DFT results

Ni in place of one Si atom 3.1 Å below the Si-terminated C54-TiSi2(111) surface, axes a < b < c | r²SCAN+rVV10 on rescaled rev-vdW-DF2 geometries (remark: the same calculation in rev-vdW-DF2 missed its lab check on pure metals; the clean surface is partly reconstructed; run without spin, though it may be magnetic) | Ni-for-Si replacement energy (reference states: ferromagnetic solid for Ni, elemental solid for Si) 0.41 eV | seg. energy (ref. like site at depth 4.4 Å, negative favors this site) -0.31 eV
Ta_Al in Al₃Sc(111) (top surface layer, Al/Sc-terminated) | r²SCAN+rVV10 on rescaled rev-vdW-DF2 geometries (remark: the same calculation in rev-vdW-DF2 missed its lab check on pure metals) | Ta_Al defect formation energy with chemical potentials from solid Ta and solid Al 1.97 eV | seg. energy (ref. like site at depth 4.9 Å, negative favors this site) 0.51 eV
B-substituted Al₃Ti(110) (Al-terminated, one Al → B, site depth 4.0 Å) | RPBE on rescaled rev-vdW-DF2 geometries (remark: the same calculation in rev-vdW-DF2 missed its lab check on pure metals) | substitution energy E_sub with BH₃ gas minus 3/2 H₂ as the B reservoir and solid Al as the Al reservoir 0.65 eV
Hf_Rh in Rh(100) (site depth 1.8 Å) | r²SCAN+rVV10 on rescaled rev-vdW-DF2 geometries (remark: the same calculation in rev-vdW-DF2 missed its lab check on pure metals) | Hf_Rh defect formation energy with chemical potentials from solid Hf and solid Rh -2.93 eV | seg. energy (ref. like site at depth 3.7 Å, negative favors this site) -0.51 eV
Mo-substituted CoSi₂(111) (Si-terminated, one Si → Mo, site depth 6.1 Å) | rev-vdW-DF2 (remark: this method missed its lab check on pure metals; the thin clean slab is slightly more stable with its upper planes slid) | Mo_Si defect formation energy with chemical potentials from solid Mo and solid Si 0.52 eV
Zn in place of one Si atom 0.4 Å below the Si-terminated TaSi2(10-12) surface | BEEF-vdW on rescaled rev-vdW-DF2 geometries (remark: the same calculation in rev-vdW-DF2 missed its lab check on pure metals) | Zn_Si defect formation energy with chemical potentials from solid Zn and solid Si 0.58 eV | seg. energy (ref. like site at depth 4.2 Å, negative favors this site) -0.52 eV
substitutional chlorine impurity on a host site 4.6 Å below the stepped (211) face of iridium | rev-vdW-DF2 (remark: this method missed its lab check on pure metals) | ΔE for host + HCl(g) → host with Cl replacing one Ir + ½ H₂(g) + Ir(s) 4.80 eV
Ga_Cu in Cu(100) (site depth 3.6 Å) | r²SCAN+rVV10 on rescaled rev-vdW-DF2 geometries (remark: the same calculation in rev-vdW-DF2 missed its lab check on pure metals) | substitution energy E_sub with GaH₃ gas minus 3/2 H₂ as the Ga reservoir and solid Cu as the Cu reservoir -1.97 eV | seg. energy (ref. like site at depth 5.4 Å, negative favors this site) 0.02 eV